Calculated properties

Within PET-OMat-S (machine-learned potential), ScBN2 (space group P3m1) is found to have a min. optical phonon freq. at Γ (imag. as negative) of -65.62 cm⁻¹. RuNiGe2 (space group P21) (-2.4% biaxial strain in the (010) plane, other dimensions held) was studied in PBEsol, where its E_strain equals 23.01 meV/atom and its average in-plane normal stress (+ tensile, − compressive) equals -11.91 GPa.